Computed values

r²SCAN+rVV10 predicts that C₁₂H₁₀CoN₂O₆ (C2/c, #15) has a carbon 2p occupation number per atom of 2.4, a centroid of the occupied C 2p PDOS (E_VBM = 0) of -5.93 eV, an oxygen 2p occupation number per atom of 4.8 and a centroid of the occupied O 2p PDOS (E_VBM = 0) of -4.66 eV.
r²SCAN+rVV10 gives CaLa3S4 (Pm-3m) a D(EF) of 0.42 per eV per atom.
r²SCAN+rVV10 predicts that I1 Te4 V1 (P1̄, #2) has an E_form of -0.25 eV atom⁻¹.
r2SCAN meta-GGA predicts that NbCo2Ni (R-3m) has a modulus of the nickel nuclear quadrupole coupling e²Qq/h of 9.92 MHz and a max. NQR freq. (Ni) of 5.32 MHz.
r²SCAN+rVV10 shifted to the HSE06 gap gives Ag1 Cl6 Sc1 Tl2 (R3̄, #148) a n(0) of 1.96, a high-frequency dielectric constant ε∞ of 3.86, a refractive index at 589 nm of 2.01, a long-wavelength birefringence of 0.029, a birefringence at a wavelength of 589 nm of 0.032 and an Abbe value of 27.
HSE06 hybrid DFT gives F6 K1 Li1 Ti1 (P312, #149) a calculated lowest direct bandgap of 7.34 eV and a calculated band gap in the presence of spin-orbit coupling of 7.31 eV.
r2SCAN meta-GGA gives La6Au2CN (P21/c) a calculated band-gap energy of 0.00 eV.
r2SCAN meta-GGA gives Ga1 Mo2 Ti1 (Ama2, #40) an imaginary part of the interband dielectric function at 0.5 eV of 100, an imaginary part of the interband dielectric function at 0.75 eV of 61, an imaginary part of the interband dielectric function at 1 eV of 42, an imaginary part of the interband dielectric function at 1.25 eV of 35, an imaginary part of the interband dielectric function at 1.5 eV of 35 and an imaginary part of the interband dielectric function at 2 eV of 29.
r²SCAN+rVV10 predicts that Cr1 Se6 Ti2 (C2/m, #12) has a Cr 3d projected DOS at the Fermi level (states/eV per Cr atom) of 0.21, a Ti 3d projected DOS at the Fermi level (states/eV per Ti atom) of 0.13 and a Se 4p projected DOS at the Fermi level (states/eV per Se atom) of 0.25.
r2SCAN meta-GGA gives BaSn2 (P63/mmc) an ε′(633 nm) of 12 and an imaginary dielectric function ε2(633 nm) of 19.
r²SCAN+rVV10 gives InPTe4 (P-42c) a volume of 37.1 A^3/atom.
r2SCAN meta-GGA gives Sb2 Ti1 Zr1 (P2₁, #4) a Zr 4d projected DOS at the Fermi level (states/eV per Zr atom) of 0.60, a Ti 3d projected DOS at the Fermi level (states/eV per Ti atom) of 1.02, a Sb 5s projected DOS at the Fermi level (states/eV per Sb atom) of 0.013 and a Sb 5p projected DOS at the Fermi level (states/eV per Sb atom) of 0.11.
r²SCAN+rVV10 predicts that Cl5 K1 Na1 Y1 (C2/c, #15) has a formation energy relative to the convex hull of 66 meV per atom, an E_coh of 4.05 eV atom⁻¹ and a mass density of 2.30 g/cm^3.
r²SCAN+rVV10 predicts that Ga2 In1 Se4 (P4̄2m, #111) has a bare intraband plasma frequency ħω_p of 3.34 eV, a ħω of the lowest plasmon of 1.31 eV, an energy width of the transparent range above the plasmon of 0.14 eV, a solar energy absorption of an opaque layer of 68 %, a visible light transmittance of a 10 nm film of 91 % and a hyperbolic bandwidth of 0.00 eV.
r²SCAN+rVV10 shifted to the HSE06 gap gives Er3 K4 Nd1 Se8 (R3̄m, #166) a n⊥c (λ = 589 nm) of 2.49 and a nc(589 nm) of 2.31.
r2SCAN meta-GGA gives NbRh2Pt (P4/mmm) a Nb 4d projected DOS at the Fermi level (states/eV per Nb atom) of 0.27, a Rh 4d projected DOS at the Fermi level (states/eV per Rh atom) of 0.93 and a Pt 5d projected DOS at the Fermi level (states/eV per Pt atom) of 0.61.